Crystal  System  Method  Remark  Result
aqueous cleavage of the Si-O bond of SiH(OH)2-OSiH3 (a cluster model of hydrogen silsesquioxane) by water (helped by H3PO4)  explicit solvation by 3 further H2O, 1 mol dm⁻³ etchant, by an associative mechanism  PBE0-D3(BJ)/SMD//B3LYP-D4  this method missed its lab check  activation free energy at 25 °C (largest rise from the reactants or any earlier minimum) 74.9 kJ/mol; log₁₀(k_TST/s⁻¹) per bond (25 °C, [etchant] = 1 M) -0.3
H3O⁺-assisted cleavage of the Si–N bond of Si(NHSiH3)2(NH2)-NH2 (a Si3N4 model cluster) by HF in water  microsolvated by 3 additional H2O, c(preassociated etchant) = 1 mol/L, competing associative path, not the lowest path found  r²SCAN-D4/SMD//B3LYP-D4  this method missed its lab check; ωB97M-V's Si-N barriers are far below those from measured etch rates  activation free energy at 25 °C (largest rise from the reactants or any earlier minimum) 44.5 kJ/mol
the aqueous cleavage of the Si-O bond of SiH3-OSiH3 (a cluster model of hydrogen silsesquioxane) by acid hydrolysis with H3O⁺  3 further explicit waters, etchant at 1 mol/L, associative path  r²SCAN-D4/SMD//B3LYP-D4  this method missed its lab check; probably too high, as the hydronium must stay beside the bond  activation free energy at 25 °C (largest rise from the reactants or any earlier minimum) 71.6 kJ/mol; log₁₀(k_TST/s⁻¹) per bond (25 °C, [etchant] = 1 M) 0.3
H2F3⁻ attack on cluster-modeled low-k organosilicate (Si(CH3)3-OSiH3) in water with Si-O bond rupture  with 3 extra explicit water molecules and 1 M etchant, via an associative route other than the lowest route identified  r²SCAN-D4/SMD//B3LYP-D4  this method missed its lab check  activation free energy at 25 °C (largest rise from the reactants or any earlier minimum) 81.1 kJ/mol